We ran r²SCAN with HSE06 band edges on Nb on Li's site in ilmenite-type LiNbO3 in R-3 (in the growth that favours it most) (remark: further charges may be stable) and found that its charge-state +4 formation energy (E_F at the VB maximum) is -14.41 eV, its charge-state +3 formation energy (E_F at the VB maximum) is -10.59 eV, its charge-state +2 formation energy (E_F at the VB maximum) is -6.44 eV, its charge-state +1 formation energy (E_F at the VB maximum) is -1.98 eV, its charge-state 0 formation energy (E_F at the VB maximum) is 2.59 eV and its charge-state -1 formation energy (E_F at the VB maximum) is 7.19 eV. When VPd5Au2 intermetallic in Pbam is calculated with r²SCAN, the η_Q(V) is 0.17, the main component V_zz of the EFG tensor at Au is -6.70 ×10²¹ V/m² and the η_Q(Au) is 0.09. We ran r²SCAN+rVV10 shifted to the HSE06 gap on C16H14Cl3N3O in P-1 and found that its V-number is 5.5. When Pt3Sn on InGaP2(001) is calculated with r²SCAN with HSE06 band edges (remark: this method failed its lab check), the n-type Schottky barrier is 0.95 eV and the p-type Schottky barrier is 0.78 eV. We ran r²SCAN on NpAs in Fm-3m and found that its P(E_F) is 16 %. We ran r²SCAN+SOC on CuMnInTe3 (copper manganese indium telluride) in Cm and found that its orbital magnetic moment of manganese with spins along [0.75 −0.02 1] is 0.030 μB and its orbital magnetic moment of manganese with spins along [−0.08 0.11 1] is 0.025 μB. When the point defect W(Ta) in ScTaO4 (scandium tantalum oxide) in Pnc2 is calculated with r²SCAN with HSE06 band edges (remark: further charges may be stable), the zero-phonon line for hole capture in charge state 0 is 3.84 eV. We ran r²SCAN+SOC on TaFeRhPt in Pmmm and found that its Rh orbital magnetic moment (spin quantization axis along b) is -0.008 μB and its Pt orbital magnetic moment (spin quantization axis along b) is 0.016 μB. We ran r²SCAN with HSE06 band edges on the point defect Sb(Ge) in yavapaiite-type BaGe(PO4)2 (in the growth that favours it most) and found that its midgap formation energy is 0.51 eV. We ran r²SCAN on ThFeAsN in P4/nmm and found that its F_vib(298 K) is -2 meV per atom. When As on Al's site in In3AlAs4 in P-43m is calculated with HSE, the E_ZPL (electron capture, initial charge +2) is 0.56 eV, the Franck–Condon shift for electron capture at charge +2 is 0.18 eV, the average phonon energy for electron capture in charge state +2 is 24 meV, the luminescence band maximum for radiative capture of an electron by the defect with charge +2 is 0.38 eV and the 300 K emission peak width (FWHM) for capture of a CBM electron by the +2 charge state is 0.23 eV. We ran r²SCAN+SOC on Fe2Rh5Pd intermetallic in I4/mmm and found that its orbital magnetic moment of iron with spins along c is 0.056 μB, its orbital magnetic moment of palladium with spins along c is 0.014 μB, its Fe orbital magnetic moment (spin quantization axis along a) is 0.059 μB and its Pd orbital magnetic moment (spin quantization axis along a) is 0.012 μB. We ran r²SCAN with HSE06 band edges on the point defect Sn(i) in Ca2SnO4 (calcium tin oxide) in Pbam (remark: further charges may be stable) and found that its (0/2-) transition level above the valence band is 3.88 eV and its (0/2-) transition level below the conduction band is 0.61 eV. We ran LAK on LaAuSb2 (lanthanum gold antimonide) in P4/nmm and found that its C11 is 104 GPa, its C12 is 39.2 GPa, its C13 is 43.3 GPa and its C33 is 79.1 GPa. When Sr2IrCuAl4 in Amm2 is calculated with r²SCAN, the main component V_zz of the EFG tensor at Ir is 21.8 ×10²¹ V/m², the η_Q(Ir) is 0.11, the magnitude of the Ir quadrupole coupling constant is 429 MHz and the highest-frequency Ir NQR line is 215 MHz. We ran revTPSS on alpha-GeTe in R3m and found that its C33 is 43.7 GPa, its C44 is 39.8 GPa and its C66 is 39.8 GPa. We ran r²SCAN+SOC on holes in Sn2Sb2Te5 in P-3m1 (remark: The undoped crystal's own electrons and holes change the coefficient by 10 μV/K or more up to 10¹⁸ per cm³ at 300 K, up to 10¹⁹ at 600 K and up to 10²⁰ at 900 K, and the second set's often at heavier doping and lower temperature too. Those values hang on the gap, and on giving electrons and holes the same relaxation time. r2SCAN usually makes a gap too narrow. HSE06 gives these bands a gap of 0.15 eV) and found that its 900 K Seebeck coefficient when doped to 1e+21 carriers per cubic centimeter is 91 uV/K. We ran HSE06+SOC on holes in Lu3ScO6 (lutetium scandium oxide) in R-3 and found that its peak τ-scaled power factor σS²/τ at room temperature is 12 ×10¹⁰ W/(m K² s), its peak τ-scaled power factor σS²/τ at 600 K is 16 ×10¹⁰ W/(m K² s) and its peak τ-scaled power factor σS²/τ at 900 K is 17 ×10¹⁰ W/(m K² s). We ran r²SCAN+rVV10 on KCuO2(010) covered by HfSi2(010) and found that its interface dipole is 2.21 eV. We ran r²SCAN with HSE06 band edges on vanadium on the Al site in Rb2NaAl6F21 (rubidium sodium aluminum fluoride) in C2 (site 4c at 0.19 0.22 0.31) (remark: By its imaginary polar vibration the perfect crystal would distort at 0 K, and these numbers are for the undistorted form) and found that its E_ZPL (electron capture, initial charge +1) is 5.72 eV. We ran r²SCAN on a film of Co2Si on GaP(100) and found that its interface energy is 1.37 J/m². We ran r²SCAN with HSE06 band edges on the point defect Nb(W) in Mg3WN4 (magnesium tungsten nitride) in Pmn21 (in the growth that favours it most) and found that its midgap formation energy is 0.67 eV. When Sc12Co6Sb (scandium cobalt antimonide) in Im-3 is calculated with r²SCAN, the mean spins by Hirshfeld partitioning (Co) is 0.62 μB. We ran r²SCAN on Rb2RhF8 (rubidium rhodium fluoride) in C2/m and found that its energy offset to the CBM of the other spin channel is 0.00 eV and its N_v at room temperature is 2.5e+21 per cm³. When Ir4Si5 in P21/m is calculated with r²SCAN+SOC (remark: The undoped crystal's own electrons and holes change the coefficient by 10 μV/K or more up to 10²¹ per cm³ at 300 K, up to 10²¹ at 600 K and up to 10²¹ at 900 K, and the second set's often at heavier doping and lower temperature too. Those values, of which some even have their sign reversed, hang on the overlap, and on giving electrons and holes the same relaxation time. HSE06 gives these bands no gap), the undoped Seebeck coefficient along the best-conducting direction at 600 K is 1 uV/K, the undoped Seebeck coefficient along the best-conducting direction at 900 K is 1 uV/K and the intrinsic Seebeck coefficient along the least conductive principal axis at room temperature is -6 uV/K. When ZnAs(001) contacted by MoN(10-11) is calculated with r²SCAN+rVV10 with HSE06 band edges (remark: this method failed a lab check: a barrier's change between two metals on one substrate), the n-type Schottky barrier is 0.44 eV and the p-type Schottky barrier is 0.47 eV. We ran r²SCAN on SrIrO3 in Cmcm and found that its magnitude of the Ir quadrupole coupling constant is 111 MHz and its highest-frequency Ir NQR line is 59.5 MHz. When La2Ir3PtGe4 (lanthanum iridium platinum germanide) in P-4m2 is calculated with r²SCAN, the main component V_zz of the EFG tensor at Pt is 1.97 ×10²¹ V/m² and the η_Q(Pt) is 0.00. We ran r²SCAN+SOC on VCrC (vanadium chromium carbide) in Fdd2 and found that its MAE per unit volume is 0.11 MJ/m³ and its magneto-crystalline anisotropy energy E_MCA is 0.022 meV per magnetic atom. We ran r²SCAN with HSE06 band edges on the point defect As(Sb) in SbO(AsO4) in P212121 (in the growth that favours it most) and found that its midgap formation energy is 0.33 eV. When CrPdP in P-62m is calculated with r²SCAN+SOC, the MAE per unit volume is 0.098 MJ/m³, the magneto-crystalline anisotropy energy E_MCA is 0.026 meV per magnetic atom, the magnetic anisotropy field H_K is 0.28 T, the magnetic hardness parameter κ is 0.40 and the upper bound on (BH)_max is 132 kJ/m³. When YScIr2Ge4 (yttrium scandium iridium germanide) in Immm is calculated with r²SCAN, the main component V_zz of the EFG tensor at Ir is -13.5 ×10²¹ V/m², the η_Q(Ir) is 0.46, the magnitude of the Ir quadrupole coupling constant is 266 MHz and the highest-frequency Ir NQR line is 138 MHz.